tetragonal dimolybdenum boride (space group I4/mcm), +1% biaxial strain in the (001) plane
functional: r²SCAN
ε_zz (z normal to the (001) plane): -0.846 %

IrPtNi3Al5 (space group P4mm), +1.2% biaxial strain in the (001) plane
functional: r²SCAN
ε_zz (z normal to the (001) plane): -1.514 %

Ba2WCuO6 (space group I4/mmm), +1% biaxial strain in the (001) plane
functional: r²SCAN
ε_zz (z normal to the (001) plane): -1.293 %

ZnHg4Se2Te3 (space group I-4m2), +1% biaxial strain in the (001) plane
functional: r²SCAN
ε_zz (z normal to the (001) plane): -1.380 %

CaLaIr4As4 (space group P4/mmm), +3% biaxial strain in the (001) plane
functional: r²SCAN
ε_zz (z normal to the (001) plane): -3.839 %

CuGaSnSe4 (space group I-4), -2% biaxial strain in the (001) plane
functional: HSE06
ε_zz (z normal to the (001) plane): 1.873 %

LuVNO (space group P4/mmm), +4.5% biaxial strain in the (001) plane
functional: HSE06
ε_zz (z normal to the (001) plane): -1.302 %

Ti3Ru2Ir (space group I4/mmm), -1.2% biaxial strain in the (001) plane
functional: r²SCAN
ε_zz (z normal to the (001) plane): 1.204 %

AgAl2S4 (space group P-42m), +0.5% biaxial strain in the (001) plane
functional: r²SCAN
ε_zz (z normal to the (001) plane): -0.481 %

PtNi4Al5 (space group P4/m), -2% biaxial strain in the (001) plane
functional: r²SCAN
ε_zz (z normal to the (001) plane): 3.369 %

LaBiS (space group P4/nmm), -0.8% biaxial strain in the (001) plane
functional: r²SCAN
ε_zz (z normal to the (001) plane): 0.292 %

Cu2CdGeTe4 (space group I-42m), -1.2% biaxial strain in the (001) plane
functional: r²SCAN
ε_zz (z normal to the (001) plane): 1.488 %